ωB97M-V//r2SCAN+rVV10 predicts that H2 adsorbed on a full inhibitor layer of hexamethyldisilazane (bound by SiMe3(NHSiMe3) + H* → SiC3H9* + SiC3H11N; 0.7 per nm²) on methylated amorphous SiO2 (a model of SiOCH), with 2.8 Si-CH3 and 1.4 OH per nm² (1.45 nm² cell) (remark: r2SCAN+rVV10 missed its lab check on layers' densities and losses; one patch of a glass that a learned potential made; the slab may have a lower form) has a molecular adsorption energy (negative if bound) of -0.09 eV.